| Crystal | Case | Theory | Remark | Result |
|---|---|---|---|---|
| amorphous SiO2 with 4.1 OH per 100 Å² of surface | MoO2Cl2 adsorbed on a full inhibitor layer of benzoic acid (bound by PhCOOH + OH* → C7H5O2* + H2O; 3.4 per nm²), less one molecule per cell,, 1.45 nm² slab cell, gas phase at 10 Pa | transition-state theory on optB88-vdW//r²SCAN+rVV10 | not checked against measurements; one patch of a glass that a learned potential made; the slab has a lower form; with estimated vibrations | log10 θ_mol,eq (fractional, non-reactive) at 400 °C -6.4 |
| amorphous HfO2 with 6.7 OH per 100 Å² of surface | HfCl4 adsorbed on a full inhibitor layer of 1-hexyne (bound by BuCCH + OH* → C6H9* + H2O; 5.0 per nm²), less one molecule per cell,, 1.19 nm² slab cell, gas phase at 10 Pa | transition-state theory on ωB97M-V//r²SCAN+rVV10 | not checked against measurements; it binds more strongly between the inhibitors; one patch of a glass that a learned potential made; rates may be too high at low temperature; with estimated vibrations | log10 θ_mol,eq (fractional, non-reactive) at 250 °C -6.8 |
| bare TiN(100) | trihydrido(trimethylamine)aluminium adsorbed on a full inhibitor layer of aniline (bound by aniline → C6H6N* + ½ H2; 4.5 per nm²), 1.78 nm² cell, gas at 10 Pa | transition-state theory on optB88-vdW//r²SCAN+rVV10 | not checked against measurements; its electronic state is in doubt; with estimated vibrations | log10 θ_mol,eq (fractional, non-reactive) at 250 °C -8.8 |